First-principles data

Within r²SCAN, UAsS (P4/nmm) (remark: doubtful) is found to have a Voigt–Reuss–Hill shear modulus of 57.12 GPa, a VRH Young's modulus of 140.9 GPa, a c11 of 162.2 GPa, a c12 of 76.35 GPa, a c13 of 42.24 GPa and a c33 of 152.6 GPa.
CaZn2S3 (C2/m) was studied in HSE12, where its volume equals 18.5 Å3/atom.
Within SevenNet-l3i5 (machine-learned potential), VMo2Te6 (#12) (remark: doubtful: it includes the strain energy of another functional's geometry) is found to have a formation enthalpy of -0.27 eV atom⁻¹.
InAl2Cu4BS8 (#5) was studied in r²SCAN, where its volume equals 17.9 Å3/atom.
Within PET-OMAD-S (machine-learned potential), MgIr2Sc4 (#166) is found to have a volume of 19.2 Å3/atom.
Zn3Pb2STe4 (#160) (on the lattice of Cd2Zn3STe4) was studied in r²SCAN, where its average nearest-neighbor distance ⟨dNN⟩ equals 2.577 Å and its average distance from the Pb site to its 4 nearest neighbors equals 2.981 Å.
Within r2SCAN-L, Al5Ni4Ta (#123) (remark: doubtful: it includes the strain energy of another functional's geometry) is found to have a formation enthalpy of -0.59 eV atom⁻¹.
Co4NbTa (#186) (spins alternating (11-20) planes) was studied in WC (remark: doubtful: it includes the strain energy of another functional's geometry), where its energy relative to the ferromagnetically initialized state equals 0.29 meV per Co atom.
Hf5Mn4Co (P4/mmm) was studied in LDA, where its D(E) averaged from about 0.2 eV below to about 0.2 eV above EF equals 1.090 states/eV per atom, its spin polarisation of the electronic states near the Fermi level equals -32.57 % and its maximum local spin moment equals 0.776 μB.
Within PET-OMat-S (machine-learned potential), ZnSnSSe (#59) (remark: without LO-TO splitting) is found to have a maximum zone-center phonon frequency (no LO-TO splitting) of 233 cm-1.
Within PBEsol+SOC, VZnGa (P63/mmc) is found to have a D(E) averaged from about 0.2 eV below to about 0.2 eV above EF of 0.646 states/eV per atom, a maximum local spin moment of 0.984 μB and a maximum absolute site-resolved orbital moment m_orb of 0.016 μB.
In4Ag4Se5S3 (#1) (-2% biaxial strain in the (001) plane) was studied in GW (G₀W₀@r2SCAN), where its calculated minimum direct energy gap equals 0.986 eV.